Computed values

transition-state theory on ωB97M-V//r2SCAN+rVV10 run on amorphous SiO2 with 4.1 OH/nm², reaction Ru(tmm)(CO)3 → Ru(tmm)(CO)2* + CO (Ru(tmm)(CO)3 = tricarbonyl(trimethylenemethane)ruthenium) at a full inhibitor layer of CF3COOH (bound by CF3COOH + OH* → C2O2F3* + H2O; 3.4 per nm²), less one molecule per cell,, 1.45 nm² slab cell, gas phase at 10 Pa (remark: not checked against measurements; an unconfirmed saddle; one patch of a glass that a learned potential made; the slab has a lower form; with estimated vibrations) finished: log10 of the net rate per site in s⁻¹ at 150 °C, for this reaction in the absence of competing ones = -15.1, log10 of the net rate per site in s⁻¹ at 250 °C, for this reaction in the absence of competing ones = -12.5, log10 of the net rate per site in s⁻¹ at 350 °C, for this reaction in the absence of competing ones = -10.8